DFT results

an α-In2Se3-type monolayer of Ga2S3, at +4% biaxial strain, uniform polarization reversal at fixed lattice, starting with the fourfold metal below and sixfold above, s is the path length over all atoms; r2SCAN+rVV10 (remark: not checked against measurements); height of the middle anion above the metals' mean at s = 0.31 Å 0.33 Å; height of the middle anion above the metals' mean at s = 0.62 Å 0.30 Å; height of the middle anion above the metals' mean at s = 0.95 Å 0.24 Å; height of the middle anion above the metals' mean at s = 1.28 Å 0.18 Å; height of the middle anion above the metals' mean at s = 1.59 Å 0.12 Å; height of the middle anion above the metals' mean at s = 1.96 Å 0.05 Å